DFT results

optB88-vdW//rev-vdW-DF2 run on RuAl(110), Al/Ru-terminated: C2H6* → 2 CH3* (remark: not checked against measurements) finished: Δ_rE for separately adsorbed species = 0.35 eV
rev-vdW-DF2//r2SCAN+rVV10 run on 4H-SiC(000-1) with hydrogen surface termination, reaction Cl(g) + H* → HCl(g) (abstraction by a radical) at a surface C atom, slab area 0.98 nm² per cell (remark: not checked against measurements) finished: ΔE_rxn (separated reactants → separated products) = -0.19 eV
RPBE//rev-vdW-DF2 run on cyclo[C(CH2O)CHCHCHCH]* → cyclo[C(CHO)CHCHCHCH]* + H* on Rh(100) (remark: not checked against measurements) finished: Δ_rE for separately adsorbed species = -0.21 eV
r2SCAN+rVV10 run on amorphous SiO2 with 4.1 OH groups per square nanometer, reaction O-H* + O-V(NMe2)3* → (O)2V(NMe2)2* + HNMe2 (later ligand exchange; following O-H* + V(NMe2)4 → O-V(NMe2)3* + HNMe2; the grafted V is bonded to one O of the surface), periodic surface cell, 1.45 nm² (remark: not checked against measurements; one patch of a glass that a learned potential made) finished: ΔE to the non-interacting products (reaction energy) = 0.69 eV, ΔE_r at the best site identified, products at infinite separation = 0.52 eV, reaction energy to the adsorbed products, before desorption = -0.05 eV, energy needed to release the adsorbed product into the gas phase = 0.74 eV
RPBE//rev-vdW-DF2 run on the reaction SiHF2* → SiF2* + H* on Si-terminated Mo5Si3(110) (remark: not checked against measurements) finished: Δ_rE for separately adsorbed species = -0.03 eV
RPBE//r2SCAN+rVV10 run on NiO(100) at zero adsorbate coverage, etch step *Ni + *OH + HF(g) → *Ni-F + H2O(g) (HF turning OH into H2O; once the site has reacted with 1 HF), 1.38 nm^2 surface supercell (remark: not checked against measurements; no Hubbard U; other bonds change too) finished: energy of the separated products relative to the separated reactants, at the most favourable site found = -0.06 eV
rev-vdW-DF2 run on elementary step CH2CHCHCH2* → CH2CHCHCH* + H* at the Hf/N-terminated (100) surface of HfN (remark: not checked against measurements) finished: Δ_rE for separately adsorbed species = 0.84 eV
RPBE//rev-vdW-DF2 run on elementary step CH3CHCH2* → CH3CHCH* + H* at the Si/Ti-terminated (0001) surface of Ti5Si3 (remark: not checked against measurements; the program warned about an electronic state) finished: Δ_rE for separately adsorbed species = -0.88 eV
optB88-vdW//rev-vdW-DF2 run on reaction Al(C2H5)(Cp)* → Al(Cp)* + C2H5* on Al-terminated NiAl(100) (remark: this method puts whole depositions too far uphill; an adsorbate's ring lies on the surface, and has nearly left its metal) finished: Δ_rE for separately adsorbed species = -0.38 eV
r2SCAN+rVV10//rev-vdW-DF2 run on bond scission of adsorbed Al(CH2CHCH2)(C2H5) that gives Al(C2H5)* and CH2CHCH2* on the Al-terminated (10-11) surface of Ni2Al3 (remark: this method puts whole depositions too far uphill) finished: Δ_rE for separately adsorbed species = -0.44 eV
r2SCAN+rVV10 run on vitreous Y2Si2O7, reaction Si-O + NH3 → Si-NH2 + H-O of one molecule with one Si-O bond, scission of a representative 1.67 Å bond, with 4 O around the attacked silicon and 2 Si subtending 123° at the leaving oxygen (remark: this method missed its lab check on reaction energies; a learned potential made the glass; other bonds change too; the search is unsure in glasses with a metal) finished: reaction energy ΔE referenced to the isolated molecule and the bare glass, negative if favorable = 1.21 eV
rev-vdW-DF2 run on cyclo[C(CH2O)CHCHCHCH]* → cyclo[C(CH2)CHCHCHCH]* + O* on Ir(100) (remark: not checked against measurements) finished: Δ_rE for separately adsorbed species = -0.23 eV
rev-vdW-DF2 run on dissociation of adsorbed SiF3I into adsorbed SiF2I and F on Mo/Si-terminated tetragonal MoSi2(110) (remark: not checked against measurements) finished: Δ_rE for separately adsorbed species = -0.97 eV
rev-vdW-DF2//r2SCAN+rVV10 run on otherwise clean InN(10-10) surface, reaction Ga(CH3)2* → GaCH3* + CH3* (decomposition of an adsorbed fragment; the group's CH3 moves to a surface In atom that is three or more bonds from its site, and its Ga atom bonds to a surface N atom that is two bonds from its site) at two bonded surface atoms (In-H and N-Ga(CH3)2), periodic surface cell, 1.61 nm² (remark: not checked against measurements) finished: energy of the products relative to the reactants = -0.07 eV, reaction energy to the product at the most stable site found = -0.68 eV
r2SCAN+rVV10//rev-vdW-DF2 run on decomposition of HCHO* to CH2* + O* on the (110) surface of molybdenum precovered with ethylbenzene at 1.7 molecules per square nanometer, 1.75 nm² cell, PhEt: ethylbenzene (remark: not checked against measurements; the search may have missed a lower arrangement of the layer) finished: Δ_rE for separately adsorbed species = -1.76 eV
rev-vdW-DF2 run on CHCHCHCHC_ad → CHCHC_ad + C2H2_ad on ZrSi2(021) (Si-term., c < a < b) (remark: not checked against measurements) finished: Δ_rE for separately adsorbed species = -0.56 eV